With MS0, we obtain for a neutral Mg vacancy defect (Vac_Mg) (next to 12 Mg) in hexagonal Mg14CuAl in P-6m2 (48-atom cell, from the pure elements) (remark: doubtful: it includes the strain energy of another functional's geometry) an E_form of 0.80 eV. With PBEsol, we obtain for neutral interstitial Li (Li_i) in orthorhombic Ga4NAs3 in Amm2 (32-atom cell, from the pure elements) an E_form of -1.17 eV. Calculations on a neutral La vacancy (next to 1 Ge, 2 S and 3 Te) in La6Ge2Te3S in P-1 (36-atom cell, from the pure elements) with HSE06 (remark: doubtful: it includes the strain energy of another functional's geometry) yield an E_form of 2.92 eV. Calculations on a neutral Ca vacancy defect (Vac_Ca) in tetragonal Ca2PdZn3Al4 in P-4m2 (30-atom cell, from the pure elements) with optB86b-vdW (remark: doubtful: it includes the strain energy of another functional's geometry) yield an E_form of 3.22 eV. Calculations on a neutral Cs vacancy defect (Vac_Cs) in tetragonal Cs2IrClBr5 in I4mm (36-atom cell, from the pure elements) with MS-B86bl (remark: doubtful: it includes the strain energy of another functional's geometry) yield an E_form of 4.35 eV. Calculations on neutral antisite Si on the C sublattice (Si_C) (next to 2 C) in orthorhombic SiC in Amm2 (48-atom cell, C-rich) with AM05 (remark: doubtful: it includes the strain energy of another functional's geometry) yield an E_form of -0.64 eV. Calculations on a neutral Mg vacancy defect (Vac_Mg) (6-fold site) in hexagonal BaMg2 in P6_3/mmc (36-atom cell, Ba-rich) with LDA (remark: doubtful: it includes the strain energy of another functional's geometry) yield an E_form of 0.88 eV. With SG4, we obtain for a neutral Pd vacancy defect (Vac_Pd) (site 2 of 3) in orthorhombic Pd2O3 in Cmmm (30-atom cell, Pd-rich) (remark: doubtful: it includes the strain energy of another functional's geometry) an E_form of 3.10 eV.